{"compound": "the gas-phase dissociative electron attachment e⁻ + TaCl4(OH) → TaCl4⁻ + OH", "method": "ωB97M-V//ωB97X-D3(BJ)", "remark": "not checked against measurements; a ground state's spin is unsure", "thermochemical threshold E_th(0 K) [eV]": 2.36}
{"compound": "dissociative electron ionisation of an isolated GeH2(OH)2 molecule into GeH(OH)2⁺, atomic hydrogen and 2 outgoing electrons", "method": "B2GP-PLYP-D3(BJ)//ωB97X-D3(BJ)", "remark": "not checked against measurements", "thermochemical threshold E_th(0 K) [eV]": 10.86}
{"compound": "gas-phase dissociative electron attachment e⁻ + Al(iPr)Cl2 → Al(iPr)Cl + Cl⁻", "method": "CCSD(T)//ωB97X-D3(BJ)", "remark": "not checked against measurements", "thermochemical threshold E_th(0 K) [eV]": 1.56}
{"compound": "the gas-phase dissociative ionization e⁻ + Ta(NtBu)(NEtMe)3 → Ta(NtBu)(NEtMe)2 + NEtMe⁺ (rearranged) + 2 e⁻", "method": "B2GP-PLYP-D3(BJ)//ωB97X-D3(BJ)", "remark": "not checked against measurements", "thermochemical threshold E_th(0 K) [eV]": 9.32}